DFT results

According to r²SCAN, a Ga atom (bonded to 4 O; 3.94 Å from the defect) at interstitial H (charge -1; as H on metal; nearest metals Zn at 1.6 Å, Ga at 1.7 Å, Ga at 3.0 Å, Ga at 3.1 Å and Ga at 3.6 Å) in amorphous GaZnO_x (Ga/Zn = 5/1) (remark: such values missed their lab check; a learned potential made the glass; usually not the lowest form at this charge) has a ⁷¹Ga QCC (C_Q) of 13.6 MHz and an electric field gradient asymmetry parameter of 0.68.